Computed values

Within r2SCAN+rVV10, an Ir monomer at a close-packed step on Mo(110) (remark: the slab's magnetism may be an artefact) is found to have a distance to the nearest Mo atom (at the step's foot) of 2.44 Å, a Bader charge (at the step's foot) of -1.01 e and a magnitude of its Hirshfeld spin moment (at the step's foot) of 0.00 μB.

Within r2SCAN + one-dimensional multiphonon theory with HSE06 coupling, the (v<sub>O</sub> + In<sub>Hf</sub>) complex in monoclinic HfO<sub>2</sub> (at the O site with 3 Hf neighbors (average distance 2.08 Å), spin moment 0 μB in the +1 charge state and 1 μB in the 0 charge state) (remark: one charge is never the lowest (negative U); the host also self-traps holes; other routes probably dominate; such values missed their lab check badly, and real capture can be far faster) is found to have a direct multiphonon capture cross-section at 300 K (hole capture at charge 0) of 1.2e-22 cm².

MoCl5 adsorbed on a full inhibitor layer of acetylacetone (enol) (bound by Hacac + OH* → C5H7O2* + H2O; 3.0 per nm²) on hydroxylated (-111) surface of monoclinic ZrO<sub>2</sub>, with 4.5 bridging OH groups per nm² (surface cell area 1.33 nm², p = 10 Pa) was studied in transition-state theory on optB88-vdW//r2SCAN+rVV10 (remark: not checked against measurements; the adsorbed precursor is ionized, so this holds only at about one per cell; with estimated vibrations), where its log10 of the equilibrium fractional coverage by the intact molecule, ignoring reactions (400 °C) equals -7.6.

Within GGA-PBEsol, Al<sub>6</sub>Re in Cmcm, orthorhombic (after r2SCAN structural relaxation, unit cell with b < a < c) is found to have a product ρλ of resistivity and mean free path (constant mean free path, along a) of 51.5 ×10⁻¹⁶ Ω m², a product ρλ of resistivity and mean free path (constant mean free path, along b) of 25.9 ×10⁻¹⁶ Ω m², a product ρλ of resistivity and mean free path (constant mean free path, along c) of 21.8 ×10⁻¹⁶ Ω m² and a product ρλ of resistivity and mean free path (constant mean free path, from the conductivity's mean over directions) of 28.9 ×10⁻¹⁶ Ω m².

An O atom (bonded to 2 In and 2 Zn at 2.00 to 2.23 Å) in amorphous In-Zn oxide (In:Zn = 1:5) (defect-free, quenched sample 1) was studied in r²SCAN (remark: such values missed their lab check; a learned potential made the glass), where its quadrupole coupling C_Q of ¹⁷O equals -1.53 MHz and its field-gradient asymmetry η equals 0.69.

HfSb<sub>2</sub> in Pnnm, orthorhombic (geometry optimized at the r²SCAN level, axis convention c < a < b) was studied in LAK + Boltzmann transport with a constant mean free path (remark: not checked against measurements), where its transverse orbital magnetoresistance Δρ/ρ (averaged over three axes, with field times mean free path at 100 T nm) equals 3.5 %, its transverse orbital magnetoresistance Δρ/ρ (averaged over three axes, with field times mean free path at 1000 T nm) equals 110 %, its longitudinal orbital magnetoresistance Δρ/ρ (averaged over three axes, with field times mean free path at 100 T nm) equals 1.0 % and its longitudinal orbital magnetoresistance Δρ/ρ (averaged over three axes, with field times mean free path at 1000 T nm) equals 12 %.

Within ωB97M-V//ωB97X-D3(BJ), gaseous PtBr2 (name: platinum dibromide) (remark: a ground state's spin is unsure) is found to have a change in the cation's energy on relaxing from the neutral's geometry of -0.03 eV.

Within HSE, an O vacancy with added NH near the interface of Si4O5N2 on Si(001) (0.3 Å into the amorphous Si4O5N2 from interface 1) (remark: one site in one model; the passivant doesn't stay bonded at the defect) is found to have a net spin moment (charge state -1) of 1 μB and a largest Hirshfeld spin of one atom, on Si (charge state -1) of 0.18 μB.

a rearranged form of amorphous InGaZnO4 with OH, after replacing 5.2 OH per nm² by Cl (1.16 nm² cell) was studied in r2SCAN+rVV10 (remark: a rebuilt layer, which a real surface needn't reach; one patch of a glass that a learned potential made), where its highest occupied level of the slab's upper half (relative to vacuum) equals -7.45 eV and its lowest unoccupied level of the slab's upper half (relative to vacuum) equals -5.21 eV.

Within PBE0-D3(BJ)//ωB97X-D3(BJ), the gas-phase dissociative ionization e⁻ + MoF2Cl4 → MoF2Cl3 + Cl⁺ + 2 e⁻ (remark: not checked against measurements) is found to have a thermochemical threshold energy at 0 K of 14.45 eV.

gaseous FeCl(CO) (name: carbonylchloroiron) was studied in B2GP-PLYP-D3(BJ)//ωB97X-D3(BJ) (remark: not checked against measurements; spin-contaminated; an electronic state is unsure), where its vertical ionization energy equals 8.58 eV.

Within r²SCAN, a substrate-free layer, 1.18 nm thick, parallel to the (111) plane of Al<sub>3</sub>Sc in Pm-3m, cubic (thickness: 5 atomic layers, top-side adsorbate: ordered Cl at 3.5 atoms/nm², temperature: 300 K, transport direction: [10-1]) (remark: not checked against measurements) is found to have a ballistic conductance per width of 4.30 G₀/nm, a ballistic conductance per cross-sectional area of 0.282 ×10¹⁵ S/m², a ratio to the bulk's ballistic conductance per area of 0.494, a ratio to the bulk's conductivity (at the same constant relaxation time) of 0.214 and a ratio to the clean film's ballistic conductance (along the same crystal direction) of 0.830.

The (Mg<sub>Si</sub> + Hf<sub>Si</sub>) complex in beta-Si<sub>3</sub>N<sub>4</sub> (charge -2, C1 but nearly Cs symmetry, local vibrational mode: the 2nd highest of 4, mostly of atoms other than the defect's Mg) was studied in PBEsol at r2SCAN's lattice, where its harmonic wavenumber equals 1186 cm-1.

The reaction O-H* + MoO2Cl2 → O-MoOCl2(OH)* at a full inhibitor layer of acetic acid (bound by AcOH + OH* → C2H3O2* + H2O; 3.9 per nm²), less one molecule per cell, on a-Ta<sub>2</sub>O<sub>5</sub> (4.7 OH/nm²) (A = 1.27 nm² per cell) was studied in ωB97M-V//r2SCAN+rVV10 (remark: not checked against measurements; from a constrained structure, not a true saddle; one patch of a glass that a learned potential made; the slab has a lower form), where its transition-state energy (relative to the separated reactants) equals -0.08 eV, its activation barrier (from the adsorbed state) equals 1.73 eV and its shift of the transition-state energy by the inhibitor (inhibited less uninhibited surface, each at its best site) equals 1.28 eV.

H at the Σ13 (31-40)[0001] symmetric tilt grain boundary in hcp Ru (one solute atom per 0.83 nm²) was studied in RPBE (remark: only its sign in r2SCAN was checked against measurements; the host has moments that may be an artifact), where its Rice-Wang change in the work of separation per solute atom (negative if embrittling) (solute at its most stable site on either fracture surface) equals -0.72 eV.

Within r2SCAN+rVV10 with PBEsol's Born charges and ε∞, RP-phase Sr<sub>3</sub>Ti<sub>2</sub>O<sub>7</sub> with 2 Zr_Ti per 2 f.u. (lowest arrangement found, stress-free, space group P21/m, the ideal Ruddlesden-Popper cell's axes a ≤ b, single domain at 0 K and fixed strain) (remark: this method missed its lab check; functionals disagree on whether it's polar; its symmetry isn't settled) is found to have a lowest principal static permittivity of 22.6, a middle principal static permittivity of 39.7 and a highest principal static permittivity of 74.6.

an isolated pair of neutral Xe and Tl atoms (lowest electronic state found, relative to the separate atoms) was studied in scalar-relativistic ωB97M-V (remark: not checked against measurements), where its interaction energy (0.4 Å apart) equals 9229.1 eV, its interaction energy (0.45 Å apart) equals 6487.0 eV, its interaction energy (0.5 Å apart) equals 4720.1 eV, its interaction energy (0.6 Å apart) equals 2655.7 eV, its interaction energy (0.7 Å apart) equals 1550.0 eV and its interaction energy (0.8 Å apart) equals 950.6 eV.

Within ωB97M-V//r2SCAN+rVV10, the reaction O-H* + PH2(tBu) → O-PH(tBu)* + H2 (PH2(tBu) = (tert-butyl)phosphine) on methylated amorphous SiO2 (a model of SiOCH), with 2.8 Si-CH3 and 1.4 OH per nm² (1.45 nm² cell) (remark: r2SCAN+rVV10 missed its lab check on barriers; one patch of a glass that a learned potential made; the slab may have a lower form) is found to have an activation barrier (from the adsorbed state) of 3.04 eV and a transition-state energy (relative to the separated reactants) of 2.36 eV.

Within r2SCAN+rVV10, the band of the Al-N stretch of NH2 bonded to Al and Hf (one mode per cell) at the reacting site after the step N-H* + HfCl4 → N-HfCl3* + HCl on AlN(10-10) with NH<sub>2</sub> and H coadsorbed one per site on all first-layer Al and N atoms respectively (in-plane cell area of 0.9 nm²) (remark: noisy force constants; the product may have lower forms) is found to have a Cartesian force constant between the bond's two atoms (along the bond) of 9.6 eV/Å².

Within LAK, ScCuGe in P-62m (r2SCAN structure) is found to have a ballistic conductance per area (across the (0001) plane) of 0.190 ×10¹⁵ S/m², a ballistic conductance per area (across the (10-10) plane) of 0.107 ×10¹⁵ S/m², a ballistic conductance per area (across the (11-20) plane) of 0.104 ×10¹⁵ S/m² and a ballistic conductance per area (across the (10-11) plane) of 0.169 ×10¹⁵ S/m².

An O atom (bonded to 3 In; 1.54 Å from the defect) at interstitial H (charge +1; as a hydroxyl; nearest metals Zn at 2.3 Å, In at 2.6 Å, In at 2.7 Å, In at 2.8 Å and In at 2.8 Å) in amorphous ternary oxide containing indium and zinc in a mole ratio of 2 to 1 was studied in HSE06 on r2SCAN geometries (remark: such values missed their lab check; a learned potential made the glass; the sign means little, as η is near 1), where its quadrupole coupling C_Q of ¹⁷O equals 3.10 MHz.

the gas-phase reaction SiCl(CH<sub>3</sub>)<sub>3</sub> + CH<sub>3</sub>OH → Si(CH<sub>3</sub>)<sub>3</sub>(OCH<sub>3</sub>) + HCl was studied in PBE0-D3(BJ)//ωB97X-D3(BJ), where its reaction enthalpy at 298 K equals 11.9 kJ/mol.

the gas-phase dissociative ionization e⁻ + Se(NMe2)2 → Se(NMe2)⁺ + NMe2 + 2 e⁻ was studied in CCSD(T)//ωB97X-D3(BJ) (remark: not checked against measurements), where its thermochemical threshold energy at 0 K equals 9.49 eV.

gaseous Te(tBu)F (name: (tert-butyl)fluorotellurium) was studied in CCSD(T)//ωB97X-D3(BJ) (remark: not checked against measurements), where its vertical ionization energy equals 8.21 eV, its adiabatic ionization energy equals 8.13 eV, its vertical electron affinity equals 0.23 eV, its adiabatic electron affinity equals 0.96 eV and its anion vertical detachment energy equals 1.86 eV.